Simulation summary

r2SCAN meta-GGA gives Nb solute at the Σ17 (530)[001] symmetrical tilt GB in bcc Mo (replacing molybdenum 1.9 Å from the grain-boundary plane, one solute atom for every 0.87 nm²) (remark: this method missed its lab check) an energy of the segregated solute minus that of the solute on a substitutional site in bulk Mo of 0.00 eV.